Calculated properties

| Compound | Space group | System | Theory | Result |
|---|---|---|---|---|
| MgNSe3 | R-3 | sheet, 2 layers | rev-vdW-DF2 | electron work function 5.49 eV |
| YScGaN3 | P3m1 | Ge incorporated on the N sublattice (next to 3 Ga and 3 Sc), 1 in 12 | mBJ | maximum site-projected spin moment 0.251 μB |
| Zr2CoNiIn | Cmmm | - | PET-OMat-S (machine-learned potential) | formation energy per atom -0.46 eV per atom |
| costibite CoSbS | Pmn21 | (100) surface, 8.9 Å film | PET-OMat-S (machine-learned potential) | E_surf 0.95 J m⁻² |
| wurtzite AlP | P63mc | Pb incorporated on the Al sublattice, 1 in 18 | SevenNet-0 (machine-learned potential) | substitution energy 2.30 eV |
| Ti3Sn | Pm-3m | (111) surface, 4.8 Å film | PBE | DOS near EF (about ±0.2 eV) 2.040 states/eV per atom |
| ordered Ge0.5Si0.5O2(010) slab | P21/c | 8.7 Å film | PBEsol | VBM depth below vacuum 8.30 eV |
| C1b MnPtSb(110) slab | - | 10.9 Å film | PBE | calculated VBM–CBM gap 0.00 eV |
| Cd2ZnS2Se | P3m1 | neutral S vacancy (site 3 of 4), 36-atom cell | PBEsol | average outward relaxation of the first-neighbor shell around the defect 0.069 Å; greatest distance moved by any host atom 0.831 Å |
| PbBi2ZrO6 | R3 | neutral Bi vacancy (site 1 of 2), 30-atom cell, from the pure elements | LDA | E_f 3.52 eV |
| WSSe | P-6m2 | neutral Se vacancy, 24-atom cell, from the pure elements | rev-vdW-DF2 | E_f 2.72 eV |
| ordered Ge0.75Si0.25(11-20) slab | P3m1 | 8.0 Å film, hydrogen-capped | revPBE | VBM depth below vacuum 4.65 eV |